DFT (r2SCAN) run on ThZn₄ intermetallic [I4/mmm, #139] finished: bare conduction-electron plasma energy E_p = 5.18 eV, lowest bulk plasmon energy = 13.68 eV, localised surface plasmon Q factor (−ε_1/ε_2) for 633 nm light = 0.13, absorptance averaged over the solar spectrum in the opaque limit = 38 %, visible transmittance T_vis at a film thickness of 10 nm = 20 %, spectral extent of optical hyperbolicity = 0.00 eV
DFT (r2SCAN) run on Pt₂AuGa₂ intermetallic [P4/mbm, #127] finished: bare conduction-electron plasma energy E_p = 5.55 eV, lowest bare plasma energy over all polarisations = 4.84 eV, lowest bulk plasmon energy = 13.78 eV, localised surface plasmon Q factor (−ε_1/ε_2) for 633 nm light = 0.08, absorptance averaged over the solar spectrum in the opaque limit = 41 %, visible transmittance T_vis at a film thickness of 10 nm = 24 %
DFT (r2SCAN) run on TaCu₅Zn₄ intermetallic [P4/mmm, #123] finished: bare conduction-electron plasma energy E_p = 7.10 eV, lowest bare plasma energy over all polarisations = 5.52 eV, lowest bulk plasmon energy = 14.40 eV, localised surface plasmon Q factor (−ε_1/ε_2) for 633 nm light = 2.0, absorptance averaged over the solar spectrum in the opaque limit = 25 %, visible transmittance T_vis at a film thickness of 10 nm = 51 %
r²SCAN+rVV10 run on CsCl-type ErSb finished: bare conduction-electron plasma energy E_p = 4.27 eV, lowest bulk plasmon energy = 15.58 eV, absorptance averaged over the solar spectrum in the opaque limit = 46 %, visible transmittance T_vis at a film thickness of 10 nm = 42 %, average interband contribution to Im(ε) in the 800–2500 nm range = 27
DFT (r2SCAN) run on LaAu₂Ge₂ (lanthanum gold germanide) [P4/nmm, #129] finished: bare conduction-electron plasma energy E_p = 4.39 eV, lowest bare plasma energy over all polarisations = 3.46 eV, lowest bulk plasmon energy = 12.86 eV, absorptance averaged over the solar spectrum in the opaque limit = 41 %, visible transmittance T_vis at a film thickness of 10 nm = 21 %, spectral extent of optical hyperbolicity = 0.00 eV
r²SCAN+rVV10 run on Rb₄CePa₃S₁₂ (rubidium cerium protactinium sulfide) [Im3̄m, #229] finished: bare conduction-electron plasma energy E_p = 1.71 eV, lowest bulk plasmon energy = 0.65 eV, transparency bandwidth above the plasmon resonance = 0.54 eV, absorptance averaged over the solar spectrum in the opaque limit = 78 %, visible transmittance T_vis at a film thickness of 10 nm = 60 %, average interband contribution to Im(ε) in the 800–2500 nm range = 0.87
DFT (r2SCAN) run on Ti₃AlC (titanium aluminum carbide) [Cmcm, #63] finished: bare conduction-electron plasma energy E_p = 3.64 eV, lowest bare plasma energy over all polarisations = 1.94 eV, lowest bulk plasmon energy = 17.95 eV, absorptance averaged over the solar spectrum in the opaque limit = 49 %, visible transmittance T_vis at a film thickness of 10 nm = 26 %, spectral extent of optical hyperbolicity = 0.00 eV
DFT (r2SCAN) run on Ba₂Au₆GeSi [C2/m, #12] finished: bare conduction-electron plasma energy E_p = 4.43 eV, lowest bulk plasmon energy = 10.69 eV, localised surface plasmon Q factor (−ε_1/ε_2) for 633 nm light = 0.43, absorptance averaged over the solar spectrum in the opaque limit = 38 %, visible transmittance T_vis at a film thickness of 10 nm = 33 %, spectral extent of optical hyperbolicity = 0.00 eV